DFT results

formula & symmetry & system & experimental value & theory & remark & result \\
\hline
ordered Mg₀.₅Cd₀.₅S₀.₅Te₀.₅ & P3m1, no. 156 & -0.5% uniaxial strain along [0001] & - & DFT-r2SCAN & - & calculated lowest direct bandgap 1.165 eV \\
InAg₂BS₄ & I4̄, no. 82 & on the lattice of Ag2GaBS4 & - & DFT-r2SCAN & - & average nearest-neighbor distance ⟨dNN⟩ 2.122 Å; average distance from the In site to its 4 nearest neighbors 2.431 Å \\
ordered Ge₀.₇₅Sn₀.₂₅ & P3m1, no. 156 & - & - & TM & doubtful: the cell isn't fully relaxed & calculated band gap Eg 0.00 eV \\
PbBaF₄ & P4/mmm, no. 123 & - & - & PBEsol+D3 & - & lowest ω_opt(Γ) (< 0 if imaginary) 78.12 cm⁻¹ \\
Al₂GaP₃ & P3m1, no. 156 & +2% uniaxial strain along [0001] & - & GW (G0W0@PBE) & - & calculated band gap Eg 2.10 eV \\
zircon (ZrSiO₄) & - & +4.5% biaxial strain in the (110) plane, other dimensions held & unstrained ZrSiO4 (zircon, I41/amd): static permittivity = 12 (293 K) & r2SCAN+D3(BJ) & - & εs 17.6 \\
PbSO & P2₁2₁2, no. 18 & - & - & MACE-MPA-0 (machine-learned potential) & doubtful: it relaxed to a cell whose proportions differ from the given one's by over 8% & mean atomic volume 22.9 Å3/atom \\
SnTl₂ZnP₄ & I4̄2m, no. 121 & - & - & r2SCAN+SOC & - & ΔEf -0.06 eV/atom \\
Co₃FeCa₂Si₂P₂ & C2, no. 5 & +2.4% biaxial strain in the (001) plane, other dimensions held & - & mTASK & - & average DOS within approximately ±0.2 eV of the Fermi level 0.431 states/eV per atom \\
InAu₃Sb₂ & I4/mmm, no. 139 & +1.8% shear strain between [100] and [001] & - & rev-vdW-DF2 & - & average DOS within approximately ±0.2 eV of the Fermi level 0.464 states/eV per atom; strain energy per atom 0.070 meV/atom; shear component of the stress tensor 0.066 GPa \\
AlCu₂Ir & F4̄3m, no. 216 & - & - & DFT-r2SCAN & - & average DOS within approximately ±0.2 eV of the Fermi level 0.340 states/eV per atom; mean carrier speed at the Fermi energy 7.516 10⁵ m/s; isotropically averaged Drude plasma energy 6.635 eV; directionally averaged resistivity–mean free path product 9.309 10⁻¹⁶ Ω m² \\
GaBrI₂ & C2/m, no. 12 & at 3 GPa & - & DFT-r2SCAN & - & calculated band gap Eg 2.64 eV \\
Cu₄MgP₂ & P4₂/mnm, no. 136 & - & - & DFT-r2SCAN & - & lowest ω_opt(Γ) (< 0 if imaginary) 77.65 cm⁻¹ \\
Ag2CdZrO4 & I-4 & - & - & MACE-MPA-0 (machine-learned potential) & - & ΔEf -1.50 eV/atom \\
SnGa₄As₂Se & I4̄2m, no. 121 & - & - & DFT-HSE06 & - & CBM effective mass 0.05 mₑ \\
AlBiCu₂OSe₃ & P1, no. 1 & - & - & DFT-PBEsol & doubtful: it relaxed to a cell whose proportions differ from the given one's by over 8%; without LO-TO splitting & highest Γ-point phonon frequency 726 cm⁻¹ \\
ordered GeS₀.₅SeTe₀.₅ & P3m1, no. 156 & - & - & r2SCAN+rVV10 & - & mass density 5.476 g/cm^3; average nearest-neighbor distance ⟨dNN⟩ 2.563 Å; a-axis length 3.590 Å; unit-cell parameter c 12.57 Å; average first-shell bond length around the Ge site 2.520 Å \\
ordered AlAs₀.₂₅Sb₀.₇₅ & I4̄2m, no. 121 & - & - & DFT-PBEsol & without LO-TO splitting & highest Γ-point phonon frequency 347 cm⁻¹ \\
AtCl₃ & Cmc2₁, no. 36 & +1.8% shear strain between [100] and [001] & - & rVV10 & doubtful: it relaxed to a cell whose proportions differ from the given one's by over 8% & strain energy per atom 0.139 meV/atom; shear component of the stress tensor 0.084 GPa \\
Cu₂MoMg & P4/mmm, no. 123 & - & - & DFT-PBEsol & - & bulk modulus B 133 GPa \\
Ca3Sb2S4Te2 & R-3m & +1.5% biaxial strain in the (0001) plane & - & r2SCAN+D3(BJ) & - & a-axis length 4.138 Å; unit-cell parameter c 59.11 Å; mass density 4.247 g/cm^3; average nearest-neighbor distance ⟨dNN⟩ 2.895 Å; shortest Ca nearest-neighbour distance 2.853 Å; longest Ca bond length in the first coordination shell 2.872 Å \\
MoZrSe₃Te & P3m1, no. 156 & at 4 GPa & - & r2SCAN+rVV10 & - & mean atomic volume 22.1 Å3/atom \\
MgCd2Zn3Te6 & Pmm2 & - & - & DFT-r2SCAN & - & directionally averaged hole effective mass (harmonic mean) 0.280 mₑ \\
Cu3In4 & R-3m & - & - & DFT-r2SCAN & - & mean atomic volume 18.5 Å3/atom \\
FeIrTiGe & I4̄m2, no. 119 & - & - & RPA@r2SCAN & - & ΔEf -0.49 eV/atom \\
Nb₂Ge & P4/nmm, no. 129 & - & - & r2SCAN+rVV10 & - & average DOS within approximately ±0.2 eV of the Fermi level 0.505 states/eV per atom \\
MnOsAl & P4/nmm & - & - & HSE12 & - & mean atomic volume 12.4 Å3/atom \\
OsCa₂O₆ & P3̄, no. 147 & - & - & DFT-PBEsol & - & ΔEf -1.96 eV/atom \\
Si2CN4 & Aea2 & +2.4% uniaxial strain along [100] & - & HISS & without LO-TO splitting & highest Γ-point phonon frequency 2393 cm⁻¹ \\
InMg₂SrGe & I4mm, no. 107 & - & - & DFT-r2SCAN & - & phonon-limited in-plane resistivity ρab at 300 K 12.89 uOhm cm; phonon-induced electrical resistivity in the c direction at 300 K 38.09 uOhm cm; λ 0.230; conduction-electron mean free path at 300 K 15.69 nm \\
TaNaN₂ & R3̄m, no. 166 & - & - & rSCAN & - & mean atomic volume 11.8 Å3/atom \\
HfTi4Se10 & P-3m1 & on the lattice of HfZr4Se10 & - & DFT-HSE06 & - & calculated band gap Eg 0.66 eV \\